DFT results

## gas-phase reaction [Hf(NMe2)4]2 → 2 Hf(NMe2)4
r²SCAN-D4//PBE0-D3(BJ) results
remark: not checked against measurements
dissociation enthalpy at 298 K: 50.0 kJ/mol

## the reaction RuCp2* → Ru(Cp)* + (Cp)* on Ru(10-11)
optB88-vdW//rev-vdW-DF2 results
remark: this method puts whole depositions too far uphill
reaction energy (each species adsorbed separately): -2.98 eV

## monoclinic (P21/c) Hf0.5Zr0.5O2 with In on 6.25% of the cation sites and Ta on 6.25% of the cation sites, stress-free, one quasi-random Hf14Zr14In2Ta2O64 cell
HSE06 on r²SCAN+rVV10 geometries results
remark: not checked against measurements
theoretical band gap (counting any defect levels): 5.13 eV

## zinc- and hafnium-codoped wurtzite AlN, with 4.17% and 4.17% of cation sites occupied, respectively, stress-free, one quasi-random Al44Zn2Hf2N48 cell
hybrid DFT (HSE06) results
remark: the same calculation in r2SCAN+rVV10 missed its lab check
optical permittivity perpendicular to c: 4.29
optical permittivity along c: 4.50

## dissociation of adsorbed MoCl2 into adsorbed MoCl and Cl on C-precovered Mo(110) (5.3 C atoms per nm²), 1.12 nm² cell
harmonic transition-state theory on r²SCAN+rVV10//rev-vdW-DF2 results
remark: the same calculation in rev-vdW-DF2 missed its lab check on clean surfaces' barriers; the surface itself rearranges; the layer rearranges into a higher form than its reference, and a lower one may exist; the layer has a lower arrangement that the search missed
log10 of the backward rate constant in s⁻¹ (300 °C, per site at unit coverages): 5.5

## a Si vacancy near the interface of SiO2 on Si(001) (model 3), 0.6 Å into the Si from interface 2, at a site bonded to 2 O + 2 Si
DFT (r2SCAN) results
remark: one site in one model; includes a wider rearrangement of the stack; not converged with the cell's size; the same calculation in HSE06 missed its lab check
effective correlation energy U (charge +1): 1.39 eV
effective correlation energy U (charge 0): 1.56 eV
effective correlation energy U (charge -1): -0.75 eV

## wurtzite Al0.75Sc0.25N doped with Zn on 12.5% of cation sites and charge-compensated by vacancies on 4.17% of the N sites, stress-free, one quasi-random Al30Sc12Zn6N46 cell
hybrid DFT (HSE06) results
remark: the same calculation in r2SCAN+rVV10 missed its lab check
electromechanical coupling kt²: 17.9 %

## (101) surface of α-cristobalite SiO2 with a single-silanol density of 4.9 nm⁻², surface O atom (bonded to H and Si, and to Hf of the adsorbate; donating an H bond to O; level with the adsorbate-free surface's top heavy atom) beside the adsorbed product of the step O-HfCl3* + H2S → O-HfCl2(SH)* + HCl (earlier: HfCl4 binds at O-H and loses Cl as HCl), coverage 0.61 per nm²
r²SCAN on r²SCAN+rVV10 geometries results
remark: the product may have lower forms
Bader charge of O (ground state): -1.49 e
Bader charge of O (with the core hole, counting its charge): -0.92 e

## gaseous GeH(OMe)3, name: trimethoxygermane
ωB97X-D3(BJ) results
Hirshfeld charge on the Ge atom: 0.57 e
Hirshfeld charge on the lone H on the central Ge: -0.03 e
Hirshfeld charge on each methoxo ligand: -0.18 e

## the gas-phase silylation BCl3 + Si2H6 → BCl2SiH3 + SiH3Cl
ωB97X-D3(BJ) results
reaction entropy at 298 K and 1 bar: 30.8 J/(mol K)
zero-point contribution to the reaction enthalpy: 1.8 kJ/mol

## NH2/NH-terminated amorphous Si3N4 (4.3 NH2/nm², 4.3 NH/nm²), reaction C2F3O2* + H* → CHF3 + CO2* at a full inhibitor layer of CF3COOH (bound by CF3COOH + NH2* → C2O2F3* + NH3; 3.4 per nm²), 1.16 nm² cell
transition-state theory on r²SCAN+rVV10 results
remark: this method missed its lab check on layers' densities and losses; its edge-sharing tetrahedra may be unusually reactive; one patch of a glass that a learned potential made; the loss may only thin the layer; the slab has a lower form
log10 of the net rate per site in s⁻¹, ignoring competing reactions (150 °C): -20.6
log10 of the net rate per site in s⁻¹, ignoring competing reactions (250 °C): -14.0
log10 of the net rate per site in s⁻¹, ignoring competing reactions (350 °C): -9.6
log10 of the net rate per site in s⁻¹, ignoring competing reactions (450 °C): -6.4

## interstitial N2 in amorphous In-Ga-O (In:Ga = 3:1), at a site beside a void where it rests at charge 0 as an N2 molecule, with N bonded to no metal, and N bonded to no metal, Fermi level at the conduction band minimum, against N2 gas
hybrid DFT (HSE06) results
remark: a learned potential made the glass; not checked against measurements; without dispersion; one site in one model
formation energy (charge 0): 1.92 eV